| Formula | Space group | Theory | Remark | Result |
|---|---|---|---|---|
| Ba$_3$Sc$_2$Cr$_2$As$_2$O$_5$ | I4/mmm, no. 139 | r2SCAN | With all its spins parallel, the crystal lies 81 meV per spin above this order in r2SCAN, which is far more than in the model. So its spins don't follow the model, and none of these values can be relied on | ⟨μ$_{spin}$(Cr)⟩ including induced moments 3 μ_B |
| Rb2Ti4O9 | C2/m | r2SCAN shifted to the HSE06 gap | - | refractive index n along [010] at λ = 589 nm 2.02; index of refraction at 33° to the a-axis for a wavelength of 589 nm 2.03; n(589 nm) at 16° from c 2.12 |
| Sc3Ru2Ga4 | C2/m | r2SCAN | - | interband contribution to ε$_2$ at 3 eV 17; interband contribution to ε$_2$ at 5 eV 9.6 |
| Ti$_4$W$_2$Ge$_3$C$_3$ | C2/c, no. 15 | r2SCAN | - | DOS at the Fermi level (SOC included) 0.48 per eV per atom |
| Sr$_2$ZnAl$_2$ | C2/m, no. 12 | r2SCAN | - | density of electronic states at ε$_F$ 0.58 per eV per atom |
| MnPdAl$_2$ | P4/mmm, no. 123 | r2SCAN | - | magnitude of C$_Q$(Pd) 83.9 MHz; highest NQR transition frequency for Pd 25.2 MHz; EFG V$_{zz}$ (Al) -0.56 ×10²¹ V/m²; asymmetry parameter of the electric field gradient at Al 0.94; magnitude of C$_Q$(Al) 1.98 MHz; highest NQR transition frequency for Al 0.529 MHz |
| TlH$_2$AsO$_4$ | I$\bar{4}$2d, no. 122 | r2SCAN | - | m$_e$* (DOS) 5.2 m₀; effective density of states in the conduction band at 300 K 3e+20 per cm³; energy separation to the next conduction band 0.45 eV; valence-band hole effective mass 3.6 m₀; hole DOS mass m$_{dh}$ 3.2 m₀; effective density of states in the valence band at 300 K 1.4e+20 per cm³ |
| Pu$_2$Br$_2$F$_3$ | C2/m, no. 12 | r2SCAN+U | - | occupation n_2p per F atom 5.5; DOS-weighted average of E − E$_{VBM}$ over occupied F 2p states -6.60 eV |